First-principles data

Si(100)-(2×1), with one OH and one H on each dimer, and every OH on the same side of the row, band of the symmetric Si-C stretch of CH3 bonded to Si (mixed with the symmetric Si-O stretch of O bonded to two Si; rock of CH3 bonded to Si; one mode per cell) at the reacting site after the step O-H* + SiMe3(NMe2) → O-SiMe3* + HNMe2, 1.2 nm² cell / r2SCAN+rVV10 (remark: the product may have lower forms) / harmonic wavenumber 652 1/cm / harmonic frequency with H replaced by D 580 1/cm
quartz (SiO₂) (#154), Hᵢ-C_O associate, charge 0, C1 symmetry, local vibrational mode: the 2nd highest of 2, a bend or wag of H across its bond to C, in a phonon gap / RPBE at r2SCAN's lattice (remark: its lab check passed, but had no case like this) / harmonic wavenumber 905 1/cm
β-Si₃N₄(0001) covered with NH₂ (6.0 nm⁻²) and NH (6.0 nm⁻²), band of the Mo-C stretch of C bonded to Mo and O (the higher in wavenumber of 2 such; one mode per cell) at the reacting site after the step Mo(CO)6 → Mo(CO)5* + CO, simulation cell of 1.5 nm² / DFT-PBEsol (remark: such values missed their lab check in r2SCAN+rVV10; the product may have lower forms) / harmonic wavenumber 485 1/cm
fluorinated α-Al2O3(1-102), with 8.2 terminal F and 8.2 bridging F per nm², band of the Al-F stretch of F bonded to Al (the lower in wavenumber of 2 such; 9 modes per cell), 1.2 nm² cell / r2SCAN+rVV10 (remark: such values missed their lab check in r2SCAN+rVV10) / intensity-weighted centroid of the harmonic frequencies 886 1/cm